First-principles data

When an O atom (neighbours Ga at 1.85 Å (which has 4 O), Zn at 1.86 Å (4 O), In at 2.06 Å (5 O); 2.32 Å from the defect) at an O vacancy (charge +2; the missing O was bonded to 1 In, 2 Ga and 1 Zn; nearest metals In at 2.3 Å, Zn at 2.4 Å, Ga at 2.6 Å, Ga at 2.7 Å and Ga at 3.1 Å) in a-In–Ga–Zn–O with cation ratio In:Ga:Zn = 3:2:1 is calculated with r²SCAN ΔSCF (remark: not checked against measurements; a learned potential made the glass; without the cell's charged background, about 0.2 eV higher per unit of positive charge), the oxygen 1s core-level binding energy minus its mean value in the film without defects is 0.74 eV.